DFT results

| Compound | Space group | System | Functional | Remark | Result |
|---|---|---|---|---|---|
| zinc-blende GaAs | F-43m | vacancy of As, charge +2, spin 1/2, about C3v symmetry, nucleus: As with 4 Ga at 2.45 to 2.46 Å, 6.03 Å from the atom with the most spin, mean of 6 alike | r²SCAN on HSE06 geometries | this charge is never the stable one | N↑ − N↓ in the atom's Voronoi cell 0.004 electrons |
| Ag_5 cluster on the clean TiN(100) surface | - | lowest-energy structure found, unreacted with the surface | RPBE | the same calculation in r2SCAN+rVV10 missed its lab check; a larger cell may hold a lower, longer shape; the program warned about an electronic state | dissociation energy for loss of one atom as an isolated adatom 0.55 eV |
| acid dissociation equilibrium HNO₃ ⇌ H⁺ + NO₃⁻ in aqueous solution | - | ligand, in any protonation state: nitrate | ωB97M-V/C-PCM//B3LYP-D4 with no outer waters and a literature proton hydration energy | the same calculation in ωB97M-V/SMD missed its lab check | negative base-10 logarithm of the acid dissociation constant at 25 °C -4.4 |
| oxygen vacancy in amorphous indium–gallium–zinc oxide (In:Ga:Zn atomic ratio 2:1:3) | - | 162-atom cell, configuration 2 | HISS + transition-state theory with r²SCAN prefactors | a learned potential made the glass; not checked against measurements; corrected for the glass's own relaxation | Ea from an Arrhenius fit of the defect diffusivity over 100–400 °C, charge state +2 0.98 eV; base-10 logarithm of the diffusivity prefactor D0 in cm²/s in the +2 charge state, 100–400 °C -0.3 |
| neutral Ag atom interacting with a neutral W atom in vacuum | - | lowest electronic state found, unrestricted calculation | scalar-relativistic r²SCAN | - | expectation value of the S² operator with the atoms 0.9 Å apart 3.78; expectation value of the S² operator with the atoms 1 Å apart 3.78; expectation value of the S² operator with the atoms 1.1 Å apart 3.77; expectation value of the S² operator with the atoms 1.2 Å apart 3.76; expectation value of the S² operator with the atoms 1.3 Å apart 3.76; expectation value of the S² operator with the atoms 1.4 Å apart 8.77 |
| gas-phase reaction e + MoF₂Cl → MoFCl + F⁺ + 2e | - | - | CCSD(T)//ωB97X-D3(BJ) | not checked against measurements | Eth (thermochemical, 0 K) 22.64 eV |
| zinc-doped tetragonal ZrO₂ (space group P42/nmc) with Zn on 3.12% of its cation sites and compensating vacancies on 1.56% of its O sites | - | on a (001) polar-phase template at 0% epitaxial strain, in its own energetically favored orientation, one Zr₃₁ZnO₆₃ quasirandom configuration | r²SCAN+rVV10 | - | average AIM (Bader) charge of Zn 1.35 e; average AIM (Bader) charge of Zr 2.69 e; average AIM (Bader) charge of O -1.35 e |
| YAl₃N₄ | No. 8 | Ti_Y defect, alloy with an ordered atomic arrangement | DD-RSH-CAM | this method missed its lab check on levels | E_ZPL (hole capture, initial charge 0) 3.63 eV; reorganization energy for hole capture by the q = 0 defect 0.92 eV; mean phonon energy ħω for hole capture at q = 0 87 meV; Huang–Rhys factor S (lower bound, hole capture, q = 0) 10.6; classical hole capture barrier (q = 0) 1.99 eV; emission peak energy for radiative hole capture in charge state 0 2.71 eV |